Calculated properties

Task: estimate the r2SCAN+rVV10 result for a loss peak (mostly the O-H stretch of hydrogen-bonded OH bonded to Mo) in the infrared difference spectrum (after less before, reacting groups only, field normal to the surface, 20 cm-1 line width) of the step O-MoCl3(OH)* + H2O → O-MoCl2(OH)2* + HCl (earlier: MoCl5 binds at O-H and loses Cl as HCl, then H2O replaces the grafted group's Cl with OH, releasing HCl) on SiO$_{2}$(101) (α-cristobalite, 4.9 single silanols/nm²) (cell covering 1.6 square nanometres) (remark: not checked against measurements; the product may have lower forms).
Answer: I$_{IR}$ lost per cell (one line of equal height) 170 km/mol